First-principles data

| Crystal | Symmetry | Case | Theory | Remark | Density of states within about 0.4 eV of the Fermi level [states/eV per atom] |
|---|---|---|---|---|---|
| La3Pt2 | No. 148 | neutral La-site vacancy (V_{La}) (10-fold site), periodic cell with 30 atoms | optB88-vdW | doubtful: a label or description may not fit the structure that was computed | 0.878 |